At the r2SCAN+rVV10 level, the 197Au Mössbauer spectrum of Cs6Au2I3Br [C2/m] shows a ΔEQ(Au) of -0.13 mm/s, a Vzz(Au) of -1.26 ×10²¹ V/m² and an asymmetry parameter of the electric field gradient at Au of 0.00.

At the r2SCAN meta-GGA level, the 193Ir nuclear gamma resonance (NGR) spectrum of HfIr2Si2 [#139] shows a ΔEQ(Ir) of 0.78 mm/s, a Vzz(Ir) of 5.03 ×10²¹ V/m² and an asymmetry parameter of the electric field gradient at Ir of 0.00.

According to r2SCAN meta-GGA, the 193Ir nuclear gamma resonance (NGR) spectrum of AuIrS2 [#194] has a ΔEQ(Ir) of 2.18 mm/s, a Vzz(Ir) of 14.1 ×10²¹ V/m² and an asymmetry parameter of the electric field gradient at Ir of 0.00.

At the r2SCAN meta-GGA level, the 193Ir Mössbauer spectrum of Ba2IrO3 [Immm] shows a ΔEQ(Ir) of -2.07 mm/s, a Vzz(Ir) of -13.3 ×10²¹ V/m² and an asymmetry parameter of the electric field gradient at Ir of 0.24.

According to r2SCAN meta-GGA, the 197Au nuclear gamma resonance (NGR) spectrum of CaAu2Ge2 [#139] has a ΔEQ(Au) of -0.40 mm/s, a Vzz(Au) of -3.76 ×10²¹ V/m² and an asymmetry parameter of the electric field gradient at Au of 0.00.

According to r2SCAN+rVV10, the 197Au nuclear gamma resonance (NGR) spectrum of AuGeTe3 [#12] has a ΔEQ(Au) of 2.17 mm/s, a Vzz(Au) of 19.7 ×10²¹ V/m² and an asymmetry parameter of the electric field gradient at Au of 0.49.

According to r2SCAN meta-GGA, the 193Ir nuclear gamma resonance (NGR) spectrum of Hf3IrZn2 [#164] has a ΔEQ(Ir) of 0.80 mm/s, a Vzz(Ir) of 5.16 ×10²¹ V/m² and an asymmetry parameter of the electric field gradient at Ir of 0.00.

According to r2SCAN meta-GGA, the 197Au nuclear gamma resonance (NGR) spectrum of Sr2RhAuC [#123] has a ΔEQ(Au) of 0.12 mm/s.

At the r2SCAN meta-GGA level, the 197Au nuclear gamma resonance (NGR) spectrum of SrAgAu2Ga2 [#164] shows a ΔEQ(Au) of 1.05 mm/s, a Vzz(Au) of 9.91 ×10²¹ V/m² and an asymmetry parameter of the electric field gradient at Au of 0.00.

According to r2SCAN meta-GGA, the 193Ir nuclear gamma resonance (NGR) spectrum of TaIrAl2 [#123] has a ΔEQ(Ir) of 2.10 mm/s, a Vzz(Ir) of 13.6 ×10²¹ V/m² and an asymmetry parameter of the electric field gradient at Ir of 0.00.

At the r2SCAN meta-GGA level, the 197Au nuclear gamma resonance (NGR) spectrum of CaAuAl6 [#123] shows a ΔEQ(Au) of -0.03 mm/s, a Vzz(Au) of -0.26 ×10²¹ V/m² and an asymmetry parameter of the electric field gradient at Au of 0.00.

According to r2SCAN meta-GGA, the 197Au nuclear gamma resonance (NGR) spectrum of VAuGa [#12] has a ΔEQ(Au) of -2.23 mm/s, a Vzz(Au) of -20.4 ×10²¹ V/m² and an asymmetry parameter of the electric field gradient at Au of 0.41.